Calculations on interstitial O near the interface of amorphous Al2O3 on amorphous In3GaZn2O8 (1.5 Å into the amorphous Al2O3 from interface 2, bonded to 2 O at charge +2, bonded to 2 Al + 1 Ga at charge -2) with TASK (remark: one site in one model; the glass itself may hold the carrier; the defect moves or rebonds away from this site; its depth differs with its charge; the same calculation in HSE06 missed its lab check) yield a transition level above valence band of amorphous In3GaZn2O8 (0/-2) of 0.44 eV.
With B2GP-PLYP-D3(BJ)//ωB97X-D3(BJ), we obtain for the gas-phase ion-pair formation e⁻ + Pt(OH)(Me-amd) → Pt(Me-amd)⁺ + OH⁻ + e⁻ (Me-amd: N,N'-dimethylacetamidinato) (remark: not checked against measurements) a thermochemical threshold energy at 0 K of 8.61 eV.
Calculations on SiCl₃F on ZrSi₂(021) (axes c < a < b), Si termination with rev-vdW-DF2 (remark: this method missed its lab check) yield an adsorption energy (negative if bound) of -0.35 eV and a formation energy (against HF(g), SiH4(g), HCl(g) and H2(g)) of -3.99 eV.
Calculations on the band of the scissor of CH2 bonded to C and N (mixed with the antisymmetric deformation of CH3 bonded to C; the higher in wavenumber of 2 such; one mode per cell) at the reacting site before the step O-H* + (O)2Hf(NEtMe)2* → (O)3Hf(NEtMe)* + HNEtMe (earlier: Hf(NEtMe)4 binds at O-H and loses NEtMe as HNEtMe, then the grafted group loses NEtMe as HNEtMe to another O-H) on amorphous SiO2 with 4.1 OH per nm² (1.5 nm² cell) with r²SCAN+rVV10 (remark: such values missed their lab check in r2SCAN+rVV10; one small patch, and a learned potential made the glass) yield a harmonic wavenumber of 1506 cm-1.
Calculations on the dissociation step *Mo(CH₂CHCH₂)₄ → *Mo(CH₂CHCH₂)₃ + *CH₂CHCH₂ on O/Mo(110) with 11.4 O atoms per nm² already on the surface (1.75 nm² cell) with harmonic transition-state theory on RPBE//rev-vdW-DF2 (remark: the layer has a lower arrangement that the search missed; may be too fast, as any rise to the separated fragments isn't counted; the reactant is unbound in this method, so this means little) yield a log10 of the forward rate constant in s⁻¹ (200 °C) of -17.3, a log10 of the forward rate constant in s⁻¹ (300 °C) of -12.2 and a log10 of the forward rate constant in s⁻¹ (400 °C) of -8.5.
Calculations on aluminum and tantalum co-doped ZrO₂, monoclinic P21/c polymorph, 6.25% and 6.25% of cation sites respectively (clamped to the polar phase's (001) plane at -2% biaxial strain, in its own lowest orientation, one quasi-random Zr28Al2Ta2O64 cell) with LDA (remark: not checked against measurements) yield an energy relative to the polar Pca21 film of -34.9 meV per formula unit.
With r2SCAN, we obtain for P_Al at the CSL interface between NiAl(110) and wurtzite AlN(0001̄) with N termination of the AlN (substituting on the most compressed Al site, one solute atom per 0.93 nm², matched at 8:11 surface cells, rotated by 12.4°, AlN strained by 3.7% and -2.7%) (remark: not checked against measurements; an idealized interface, with no sites tried inside the AlN) a segregation energy from a substitutional site in bulk NiAl (negative if bound) of -1.16 eV.
Calculations on aqueous-phase Si–N bond scission in the SiCN cluster model Si(CH₃)₃-NHSiH₃ by HF in the presence of H₃PO₄ (3 further explicit waters, etchant at 1 mol/L, its parts already together, direct path with no adduct) with ωB97M-V/SMD//B3LYP-D4 (remark: this method missed its lab check; the change with temperature is unreliable; a lower path may exist; ωB97M-V's Si-N barriers are far below those from measured etch rates) yield a Gibbs energy barrier at 80 °C (largest rise from the reactants or any minimum reached first) of 44.9 kJ/mol, a log10 of the Eyring rate per bond in s⁻¹ (80 °C, 1 mol/L of preassociated etchant) of 6.2, a Gibbs energy barrier at 160 °C (largest rise from the reactants or any minimum reached first) of 60.8 kJ/mol and a log10 of the Eyring rate per bond in s⁻¹ (160 °C, 1 mol/L of preassociated etchant) of 5.6.
Calculations on TaCl5 adsorbed on hydroxylated β-Ga2O3(010), with 5.8 terminal OH and 5.8 bridging OH per nm² (coverage 0.73 per nm², intact) with r²SCAN+rVV10 (remark: a bond of the surface opens) yield a net Bader charge on the adsorbate of -0.34 e and a vacuum level shift on adsorption of 1.06 eV.
With ωB97M-V/SMD//B3LYP-D4, we obtain for the second intermediate in the aqueous cleavage of the Si-N bond of SiF₃-N(SiH₃)₂ (a cluster model of silicon nitride) by acid hydrolysis with H₃O⁺ (2 further explicit waters, etchant at 1 mol/L, associative path; at this point: adduct) a Si-N Wiberg bond order (bond to the leaving group) of 0.54, an intrinsic atomic orbital charge on the central Si of 2.01 e, an intrinsic atomic orbital charge on the leaving N of -1.10 e and a Si-O Wiberg bond order (new bond) of 0.62.
With optB88-vdW//rev-vdW-DF2, we obtain for the reaction AlH(CH₃)* → Al(CH₃)* + H* on Al-terminated D023-ZrAl₃(110) (remark: this method puts whole depositions too far uphill) a reaction energy (each species adsorbed separately) of 0.09 eV.
Calculations on a C atom (in C12H9Co2O6; bonded to 3 H and C; one of 3 alike) of reacted dicobalt hexacarbonyl tert-butylacetylene (split into C12H9Co2O6 (on Pt) and H (on Pt)) on pristine Pt(111) (coverage 0.94 per nm²) with r²SCAN ΔSCF on r²SCAN+rVV10 geometries (remark: not checked against measurements; other products may be lower; a charge-transfer final state, so the main line may lie higher) yield a core-level C 1s binding-energy shift (relative to C bonded to 3 H and C in gaseous CCTBA, after adding the adsorbate-free surface's work function) of -1.02 eV and a final-state (screening) part of the C 1s shift (relative to C bonded to 3 H and C in gaseous CCTBA, after adding the adsorbate-free surface's work function) of -1.55 eV.
With r²SCAN+rVV10, we obtain for the ligand transfer F* + AlF(CH3)2 → CH3* + AlF2(CH3), which hands CH3 to a top Zn atom (originally bonded to 4 F and 1 O) on fluorinated wurtzite ZnO(10-10), with 11.9 F per nm² (1.34 nm² cell) (remark: the surface is metastable, as it has a lower form) a C-Zn distance at the transition state (a bond that the reaction forms) of 2.07 Å, a Al-F distance at the transition state (a bond that the reaction forms) of 1.71 Å, a Al-C distance at the transition state (a bond that the reaction breaks) of 2.41 Å, a F-Zn distance at the transition state (a bond that the reaction breaks) of 2.22 Å and a lower bound on the transition state's imaginary frequency of 181 cm-1.
With PBE0-D3(BJ)//ωB97X-D3(BJ), we obtain for the product complex of the vapor-phase ligand redistribution SiH₂(OCH₃)₂ + AlH₃ → SiH₃OCH₃ + AlH₂(CH₃O) (singlet) (remark: not checked against measurements) an enthalpy at 298 K relative to the separated reactants of -129.9 kJ/mol.
Calculations on the S–H complex (S_C–Hᵢ) in carbon [#227] (charge 0, spin 1/2, about Cs symmetry, nucleus: S with 1 H at 1.28 Å and 4 C at 1.71 to 1.78 Å, part of the defect and with the most spin) with DD-PBE0 on HSE06 geometries yield a quadrupole coupling eQVzz/h of ³³S of -9.30 MHz and a net spin on the atom (in its Voronoi cell) of 0.306 electrons.
Calculations on gaseous SiFI (name: fluoroiodosilylene) with binary-encounter-Bethe (BEB) theory on G0W0 levels//ωB97X-D3(BJ) (remark: this method missed its lab check) yield a peak total electron-impact ionization cross section of 9.67 Å².
Calculations on a Cl dopant on an O site in cubic yttria [#206] (charge -1, spin 1, about C1 symmetry, nucleus: Y with 6 O at 2.27 to 2.33 Å, 3.62 Å from the atom with the most spin) with r²SCAN on HSE06 geometries yield a net spin on the atom (in its Voronoi cell) of 0.112 electrons.
With PBE0-D3(BJ)//ωB97X-D3(BJ), we obtain for the gas-phase dissociative ionization e⁻ + V(O)Et3 → VEt3 + O⁺ + 2 e⁻ (remark: not checked against measurements) a thermochemical threshold energy at 0 K of 20.08 eV.
With HSE06, we obtain for the Ti–Y complex (Ti_Hf–Y_Hf) in polar orthorhombic hafnia [#29] (charge 0, spin 1/2, about C1 symmetry, nucleus: Hf with 7 O at 2.03 to 2.25 Å, 2.25 Å from the atom with the most spin) (remark: hardly checked against measurements for such a metal; a lower, rearranged state exists; the electron may be partly the host's own; the isotropic part lacks core polarization) an isotropic ¹⁷⁷Hf hyperfine coupling a of -9.99 MHz and an axial ¹⁷⁷Hf hyperfine coupling b (A∥ = a + 2b) of 0.24 MHz.
With LAK ΔSCF on r²SCAN geometries, we obtain for a Zn atom (with a share of the trapped electrons; neighbours O at 1.94, 2.02 and 2.06 Å; nearest metal Zn at 2.38 Å; 2.4 Å from the defect) at interstitial H (charge -1; as a hydroxyl; nearest metals Zn at 2.3 Å, Zn at 2.3 Å, Zn at 2.4 Å, Zn at 2.4 Å and Zn at 2.5 Å) in amorphous Ga-Zn oxide (Ga:Zn = 1:5) (remark: not checked against measurements; a learned potential made the glass; it may ionize in a larger cell; metals trap two of the electrons, and in HSE06 such forms are almost never as stable as charge +1; includes a lasting rearrangement of the glass; without the cell's charged background, about 0.2 eV higher per unit of positive charge) a core-level Zn 2p binding-energy shift (relative to its element's mean in the defect-free film) of -0.60 eV.
Calculations on the reaction CH3OH* → CH3O* + H* on Ru(0001) precovered with 2.9 PF3 per nm² (1.02 nm² cell) with harmonic transition-state theory on r²SCAN+rVV10//rev-vdW-DF2 (remark: the same calculation in rev-vdW-DF2 missed its lab check on clean surfaces' barriers; any barrier to entering the layer is left out) yield a log10 of the reaction probability per collision from the gas (300 °C, if the layer doesn't block it) of -1.1.
Calculations on the reaction of IrCl(CO)₃ with HI to form IrI(CO)₃ and HCl in the gas phase with ωB97M-V//ωB97X-D3(BJ) yield a Eckart tunneling factor at the highest transition state (100 °C) of 1.1, a Eckart tunneling factor at the highest transition state (200 °C) of 1.1, a Eckart tunneling factor at the highest transition state (300 °C) of 1 and a Eckart tunneling factor at the highest transition state (400 °C) of 1.
With RPBE//rev-vdW-DF2, we obtain for SiH₂I₂ on CH₃O-covered, Si-terminated TaSi₂(101̄2) (CH₃O coverage 7.9 nm⁻²) (1.53 nm² cell) (remark: the same calculation in rev-vdW-DF2 missed its lab check on clean surfaces; the surface itself rearranges; the layer rearranges into a lower form than its reference; an adsorbed state may be short-lived; it may split as it lands; the layer has a lower arrangement that the search missed; the search may have missed a lower arrangement of the layer; may include a further rebuilding of the surface) an adsorption energy (negative if bound) of 0.22 eV.
Calculations on C_O + H near the a-Al₂O₃/bixbyite-In₂O₃(001) interface (6.2 Å into the bixbyite In2O3 from interface 1) with HISS (remark: one site in one model; a metastable level in HSE06; includes a wider rearrangement of the stack; an unsure charge correction; the same calculation in HSE06 missed its lab check) yield a transition level above valence band of bixbyite In2O3 (+4/+3) of 1.53 eV.
With HSE06 on r²SCAN geometries, we obtain for GaP (F-43m) with C on 6.25% of the P sites (1.5×10²¹ cm⁻³) (periodic array of neutral dopants, at the undoped r2SCAN lattice, no spin-orbit coupling) (remark: not checked against measurements) a band velocity relative to the undoped band's (corrected for the array's band folding, at the Fermi surface) of 0.98, a spectral weight kept by the unfolded band (at the Fermi surface) of 98 %, a share of the band on C (at the Fermi surface) of 3.6 % and a share of the band on the replaced atom before doping (at the Fermi surface) of 4.5 %.
With PBEsol ΔSCF on r²SCAN+rVV10 geometries, we obtain for an F atom (bonded to 3 Ta of the surface; one of 2 alike) of reacted MoF6 (split into F4Mo (on Ta) and 2 × F (on Ta)) on pristine Ta(110) (coverage 0.81 per nm²) (remark: not checked against measurements; other products may be lower) a core-level F 1s binding-energy shift (relative to F bonded to Mo in gaseous MoF6, after adding the adsorbate-free surface's work function) of -2.85 eV.
With LAK on r²SCAN geometries, we obtain for an H on metal at an O vacancy holding one H (charge -1; with two electrons trapped on metals) in amorphous In-Ga-Zn-O (In:Ga:Zn = 5:1:6) (remark: such values missed their lab check, which had only other elements; a learned potential made the glass; most sites may ionize in a larger cell; some sites aren't minima in HSE06; some sites include a lasting rearrangement of the glass; most sites are probably less stable than at charge +1) a size of the quadrupole coupling C_Q of ²H (mean over the 10 sites where it's bonded to 1 In and 1 Zn) of 0.062 MHz and a size of the quadrupole coupling C_Q of ²H (mean over the 3 sites where it's bonded to 2 Zn) of 0.075 MHz.
Calculations on W on In's site in InAl3P4 [P-43m] (an ordered alloy) with DD-RSH-CAM yield a distance from the W atom to its nearest neighbour, P (charge -1) of 2.44 Å and a displacement of the W atom from the lattice site (charge -1) of 0.00 Å.
With a mean-field microkinetic model on rev-vdW-DF2 (worse than guessing on published processes), we obtain for iridium thermal ALD on the Ir(111) surface by alternating IrH(CO)₄ and N₂H₄ pulses (doses: 10 Pa for 2 s then 100 Pa for 10 s, with 5 s purges) (remark: this model missed its lab check; the model has no sink for the precursor's carbon, so any that stays limits growth; unlimited, CVD-like growth from an endless supply of gas) a net Ir growth per cycle (100 °C) of 4.5 atoms/nm².
With r²SCAN + T-matrix and Boltzmann transport, we obtain for Y on Si's site in 4H-SiC [P63mc] (4H polytype, quasi-cubic (k) Si site, neutral, 1 unpaired electron, 1e20 defects/cm³, averaged over directions) (remark: this method missed its lab check; leaves out scattering by the defect's spin or reorientation; rough, as its electronic state depends on the k-points) a reduction of the lattice thermal conductivity at 300 K of 68 % and an added thermal resistivity at 300 K of 5.0 m K/kW.
With HSE06, we obtain for a Tc dopant on a Sn site in rutile tin dioxide [#136] (in its lowest form at each charge) (remark: the supercell may bias an open shell's anisotropy; not checked against measurements) a change in formation energy at a hydrostatic volume change of -1.5% (charge +1, Fermi level at the valence band top) of -99 meV, a change in formation energy at a hydrostatic volume change of +1.5% (charge +1, Fermi level at the valence band top) of 93 meV, a change in formation energy at -2% biaxial strain in the (001) plane (charge +1, Fermi level at the valence band top) of -192 meV, a change in formation energy at +2% biaxial strain in the (001) plane (charge +1, Fermi level at the valence band top) of 140 meV, a change in formation energy at -1% strain under uniaxial stress along [100] (charge +1, Fermi level at the valence band top) of -20 meV and a change in formation energy at +1% strain under uniaxial stress along [100] (charge +1, Fermi level at the valence band top) of 15 meV.
With binary-encounter-Bethe (BEB) theory on Hartree-Fock orbitals with an ωB97M-V threshold, we obtain for gaseous SbH(tBu)2 (name: bis(tert-butyl)hydridoantimony) (remark: not checked against measurements) a total electron-impact ionization cross section at 8 eV of 0.00141 Å², a total electron-impact ionization cross section at 10 eV of 0.691 Å², a total electron-impact ionization cross section at 12 eV of 1.70 Å², a total electron-impact ionization cross section at 15 eV of 4.02 Å², a total electron-impact ionization cross section at 20 eV of 9.84 Å² and a total electron-impact ionization cross section at 30 eV of 18.4 Å².